Simulation summary

At the AM05 level, Ba4Li3AgP4 (Imm2) shows a hole effective mass (harmonic mean over directions) of 0.308 mₑ. According to PET-OMat-S (machine-learned potential), ZrCoZn (Imma) has a lowest zone-centre optic mode frequency (negative when imaginary) of -53.43 cm-1. According to SevenNet-0 (machine-learned potential), HfZr2NbN4 (Pmmm) has an incompressibility of 282 GPa. At the SevenNet-l3i5 (machine-learned potential) level, MoCoNi2Al2 (I4/mmm) shows an incompressibility of 173 GPa. At the DFT-PBEsol level, Cu2PtIn (I4/mmm) shows a basal-plane resistivity scaling figure of merit (ρ0λ) of 8.282 10⁻¹⁶ Ω m², a c-axis resistivity scaling figure of merit (ρ0λ) of 7.283 10⁻¹⁶ Ω m², a Poisson's ratio (Hill) of 0.380, a longitudinal sound speed in the polycrystalline material of 4.175 km/s, a transverse elastic wave velocity in the polycrystal of 1.836 km/s and a Debye characteristic temperature from elastic data of 253.5 K. According to r2SCAN+SOC, Y3ScAu4 (P4/mmm) has a calculated energy band gap of 0.00 eV. According to DFT-HSE06, MgLaAg2Cu2 (P-3m1) has a calculated energy band gap of 0.00 eV. At the MACE-MPA-0 (machine-learned potential) level, NbMo5Ir2 (P-4m2) shows an elastic constant C44 of 63.70 GPa, a Poisson's ratio (Hill) of 0.340, a longitudinal sound speed in the polycrystalline material of 5.137 km/s, a transverse elastic wave velocity in the polycrystal of 2.532 km/s and a Debye characteristic temperature from elastic data of 338.7 K. At the DFT-PBEsol level, Hf2MnPd (Fm-3m) shows a near-Fermi-level density of states (DOS, window half-width ≈ 0.2 eV) of 0.838 states/eV per atom, a Fermi velocity averaged over the Fermi surface of 3.699 10⁵ m/s, a shear modulus (VRH average) of 56.71 GPa, a VRH Young's modulus of 153.6 GPa, an elastic constant C11 of 245.5 GPa and an elastic constant C12 of 140.3 GPa. At the DFT-r2SCAN level, Ta8AlGaGe2 (P422) (-1.2% biaxial strain in the (001) plane) shows a lowest zone-centre optic mode frequency (negative when imaginary) of 95.98 cm-1. At the DD-RSH-CAM level, CdIn2Te4 (cadmium indium telluride) (I-42m) shows a calculated direct gap Eg,dir of 1.483 eV. As measured, CdIn2Te4 (I-4) has a smallest direct gap of 1.25 eV. According to DFT-HSE06, wurtzite-derived Mg2SbN3 (-1.6% uniaxial strain along [001]) has a calculated energy band gap of 2.69 eV. According to MS1, W2MoB2 (P4/mbm) has a near-Fermi-level density of states (DOS, window half-width ≈ 0.2 eV) of 0.404 states/eV per atom. According to r2SCAN+SOC, AuSnAs (P3m1) (remark: doubtful) has a Fermi velocity averaged over the Fermi surface of 9.466 10⁵ m/s. At the GFN1-xTB (tight binding) level, Al5P3As2 (Imm2) shows an incompressibility of 69 GPa. According to DFT-PBEsol, ZrNbRuC (P-6m2) has an elastic constant C33 of 406.3 GPa, an elastic constant C44 of 54.76 GPa, a Poisson's ratio (Hill) of 0.331, a longitudinal sound speed in the polycrystalline material of 6.225 km/s, a transverse elastic wave velocity in the polycrystal of 3.131 km/s and a Debye characteristic temperature from elastic data of 431.0 K.